Computed values

formula  symmetry  case  method  remark  top zone-centre optical mode [cm-1]
BiSrO2I  Cmcm, orthorhombic  +1% (010) biaxial strain, out-of-plane dimension fixed  GGA-PBEsol  without LO-TO splitting  513
lanthanum scandium aluminum oxide La2ScAlO6  P4/mmm, tetragonal  -  MACE-MPA-0 (machine-learned potential)  without LO-TO splitting  711
NaCl-type protactinium carbide  -  -  LDA  without LO-TO splitting  385
GeSiO4  Cmmm  on the lattice of SnSiO4  GGA-PBE  without LO-TO splitting  691
Ni-Ga compound Ni3Ga  Pm-3m, cubic  -  GGA-PBE  without LO-TO splitting  269
SnSeTe  -  ultrathin sheet  GGA-PBE  without LO-TO splitting  217
PbGeCTe  R3m, rhombohedral  -  rVV10  without LO-TO splitting  649
B2 CuY  -  with the lattice vectors of YZn  PET-MAD-S 1.6 (machine-learned potential)  without LO-TO splitting  116
Cu2OSe  P3m1, trigonal  -  MACE-MPA-0 (machine-learned potential)  without LO-TO splitting  428
NbW2Ge2Si4  C2/m, monoclinic  -  PET-OMAD-S (machine-learned potential)  without LO-TO splitting  374
Au-Cu-Al compound AuCuAl2  P-3m1, trigonal  -  GGA-PBEsol  without LO-TO splitting  271
lutetium iron telluride LuFeTe3  Pm-3m, cubic  -  PET-OMat-S (machine-learned potential)  without LO-TO splitting  198
Co-Pt compound CoPt  Pm-3m, cubic  -  GGA-PBE  doubtful; without LO-TO splitting  195
GaInPAs  P3m1, trigonal  (0001) in-plane biaxial strain of -1.2%  GFN1-xTB (tight binding)  without LO-TO splitting  323
mercury zinc sulfide HgZnS2  P3m1, trigonal  -  Stillinger-Weber (force field)  without LO-TO splitting  451
Zn5CdS3Te3  P3m1, trigonal  -  PET-OMAD-S (machine-learned potential)  without LO-TO splitting  320
Ti-Mo-Re compound TiMoRe2  Fm-3m, cubic  with the lattice vectors of TiMoMn2  PET-OMat-S (machine-learned potential)  without LO-TO splitting  347
Ga2PAs  R3m, rhombohedral  with the lattice vectors of In2PAs  SevenNet-0+D3(BJ) (machine-learned potential)  without LO-TO splitting  268
lanthanum lutetium aluminum oxide LaLuAl2O6  I-42m, tetragonal  -  GGA-PBE  without LO-TO splitting  738
tetragonal diplatinum silicide  -  -  PET-MAD-S 1.6 (machine-learned potential)  doubtful; without LO-TO splitting  322
In2CO  P-6m2, hexagonal  -  SevenNet-l3i5 (machine-learned potential)  without LO-TO splitting  484
Mo-W-Al compound MoWAl  I4mm, tetragonal  -  PET-OMat-S (machine-learned potential)  without LO-TO splitting  326
Al2AsSb  P-4m2, tetragonal  -  GGA-PBE  without LO-TO splitting  348
bismuth indium selenide BiInSe3  -  ultrathin sheet  PBE+D4  without LO-TO splitting  198